Calculated properties

r²SCAN+rVV10 run on 1T-Sc2CCl2 (P-3m1) finished: total magnetic moment per atom = 0.00 Bohr magnetons per atom
DFT (r2SCAN) run on scheelite-type VYO4 finished: computed E_gap = 3.18 eV; vs measured: VYO4 (I41/amd): band gap 3.8 eV
hybrid DFT (HSE06) run on Li4Ti3O8 (P2) finished: computed direct gap Eg^dir = 3.84 eV
r²SCAN+rVV10 run on CuTe2Cl (P21) finished: modulus of rigidity (G) = 8 GPa, modulus of elasticity in tension = 20 GPa
DFT (r2SCAN) run on GaZnNi2 (Fm-3m), no spin finished: atomic volume = 11.7 Å^3/atom
r²SCAN+U run on RhMnBa2O6 (Fm-3m) finished: maximum magnetic moment on an individual atom = 3.24 μ_B, Js = 0.53 T, spin polarization ratio at the Fermi energy (absolute value) = 52 %, magnetic energy difference ΔE = E_other − EFM (lowest-energy other order) = 16 meV per magnetic atom
hybrid DFT (HSE06) run on SnAgAc3S7 (P63) finished: computed E_gap = 1.86 eV
r²SCAN+rVV10 run on Cu3Ac3Sb4 (I-43d) finished: formation energy from the elements = -0.91 eV/atom
hybrid DFT (HSE06) run on MgAc2Se4 (Pnma) finished: atomic volume = 34.7 Å^3/atom
DFT (r2SCAN) run on Ti3O (Cmmm) finished: formation energy from the elements = -1.53 eV/atom
DFT (PBE) run on NiLa9 (P-6m2) finished: formation energy from the elements = -0.02 eV/atom
hybrid DFT (HSE06) run on WMgO4 (F-43m) finished: total magnetic moment per atom = 0.00 Bohr magnetons per atom